* LaIrRhSnP [P4/nmm], (100) surface, 8.2 Å film: LDA work function 4.17 eV
* AgW<sub>6</sub>, thin film exposing the (110) face, film thickness ~8 Å, {521}-oriented with respect to the parent cubic axes, Re in place of the outermost W: PBEsol work function 4.44 eV